First-principles data

Calculations on a sheet of Nb$_2$WS$_6$ (space group #12) (1-layer) with r2SCAN+D3(BJ) yield a mean nearest-neighbor separation of 2.419 Å, a height difference Δz between the highest and lowest atoms of 3.214 Å, an a of 3.359 Å and a lattice parameter b of 17.21 Å.
Calculations on a Mo$_{La}$ center (site 1 of 2) in bixbyite La$_2$O$_3$ (1 in every 16 substituted) with r2SCAN yield an a of 11.28 Å, a mean dopant-site bond length (CN = 6) of 2.213 Å and a ΔV/V (per-atom volumes) of -2.577 %.
With HSE06, we obtain for Sr$_2$FeNbO$_6$(010) (space group #14) (thickness t = 11.1 Å) (remark: not the ground state) a total magnetic moment per atom of 0.5 μB/atom.
With BLYP, we obtain for ScRuNiZn(110) (space group #216) (thickness t = 8.6 Å) a vacuum work function of 3.6 eV.
With r2SCAN, we obtain for NbMoNi$_2$Al$_4$ (space group #115) an a of 3.691 Å and a lattice parameter c of 8.306 Å.
Calculations on a neutral Hf$_{Sb}$ center in Hf$_6$VSb$_2$ (space group #157) (27 atoms/cell) with PBEsol yield a density of states within about 0.4 eV of the Fermi energy of 0.885 states/eV per atom.
With LDA, we obtain for ThOPo (space group #129) (remark: doubtful: it includes the strain energy of another functional's geometry) an enthalpy of formation of -2.7 eV per atom.
Calculations on a (001) film of Sc$_5$Bi$_4$Se (thickness ≈ 15 Å, indices referred to the ordered cell, In substituted for the outermost Bi) with LDA yield a density of states within about 0.2 eV of the Fermi energy of 0.679 states/eV per atom.
Calculations on the (11-20) surface of ScZn2 (space group P6/mmm) (4.3 Å film) with r2SCAN yield a mean nearest-neighbor separation of 2.656 Å, a separation of the film's two opposite outermost atomic planes of 2.351 Å and a shortest interatomic distance of 2.575 Å.
Calculations on RbSbO$_2$(001) (space group #15) (thickness t = 7.0 Å) with HSE06 yield a CBM depth below vacuum of 1.5 eV.
With HISS, we obtain for Rb$_2$NiCl$_5$ (space group #107) a highest spin magnetic moment among all atomic sites of 1.051 μ_B.
With HSE03+SOC, we obtain for BaCa$_2$Au$_2$(010) (space group #36) (thickness t = 14.6 Å) (remark: doubtful) a density of states within about 0.2 eV of the Fermi energy of 0.647 states/eV per atom.
With PBEsol, we obtain for a neutral Sn$_{In}$ center in Ni$_3$InSnSe$_2$ (space group #166) (vs. pure elements, 28 atoms/cell) an energy of formation of 0.2 eV.
With HSE06, we obtain for Cr$_2$GaC(11$\bar{2}$0) (space group #166) (thickness t = 5.7 Å) a total magnetic moment per atom of 1.3 μB/atom.
With DD-r2SCANH, we obtain for ordered Al$_{0.75}$In$_{0.25}$Br$_3$ (space group #5) a calculated E$_{gap}$ of 5.3 eV.
With SevenNet-0 (machine-learned potential), we obtain for Pd substituting for Ni in TaNi4Cu (space group F-43m) (1 in 16) a substitutional energy of 0.0 eV.
With r2SCAN, we obtain for Sr$_4$PtAg (space group #123) an a of 5.338 Å and a lattice parameter c of 7.631 Å.
Calculations on a neutral V$_{Mo}$ center (next to 2 Ta and 6 W) in TaW$_5$Mo$_6$ (space group #71) (vs. pure elements, 24 atoms/cell) with PBEsol yield an energy of formation of 3.6 eV.
With GAM, we obtain for a neutral P$_{In}$ center (next to 4 As) in In$_2$Ga$_5$P$_2$As$_5$ (space group #44) (vs. pure elements, 28 atoms/cell) (remark: doubtful: it includes the strain energy of another functional's geometry) an energy of formation of 1.7 eV.
With PET-OMat-S (machine-learned potential), we obtain for Co$_7$CuAg$_2$ (space group #38) a transverse sound velocity v$_t$ of the polycrystalline aggregate of 2.071 km/s and a Debye temperature (elastic) of 298.3 K.
With MACE-MPA-0 (machine-learned potential), we obtain for Cu$_2$CdGeSeTe$_3$ (space group #8) a V/N of 28 Å3/atom.
Calculations on corundum-type In$_2$O$_3$(11$\bar{2}$0) (space group #167) (thickness t = 8.3 Å) with HSE06 yield a calculated E$_{gap}$ of 2.1 eV. Measurements on bulk In2O3 (corundum type, R-3c) find a band gap of 3.0 eV (approximate).
With LDA, we obtain for Sc$_5$SbSe$_4$(100) (space group #71) (thickness t = 11.0 Å) a calculated E$_{gap}$ of 0.0 eV.
Calculations on FeCoNi$_3$(100) (space group #107) (thickness t = 4.9 Å) with PBEsol yield a total magnetic moment per atom of 1.3 μB/atom.